Computed values

DFT-PBE run on cubic CaHfO3 finished: CBM effective mass = 0.52 m_e
DFT (r2SCAN) run on B2 CsBr finished: CBM effective mass = 0.32 m_e
mBJ run on rhombohedral ordered Hf0.4Zr0.6O2 (R-3m, no. 166) finished: CBM effective mass = 1.40 m_e
DFT (r2SCAN) run on P2Se5 (Fdd2) finished: CBM effective mass = 0.54 m_e
DFT (LDA) run on hexagonal ordered W0.5Mo0.5S2 (P-6m2, no. 187), +1.8% shear strain between [1-100] and [0001] (remark: doubtful) finished: CBM effective mass = 0.52 m_e
r²SCAN+D4 run on hexagonal ordered GaSe0.5S0.5 (P6_3mc, no. 186), -1% biaxial strain in the (0001) plane finished: CBM effective mass = 0.50 m_e
DFT-PBEsol run on rhombohedral CdPbSSe (R3m, no. 160) finished: CBM effective mass = 0.21 m_e
DFT-PBE run on monoclinic Sc2GaAlN4 (C2/m, no. 12) (remark: doubtful) finished: CBM effective mass = 0.46 m_e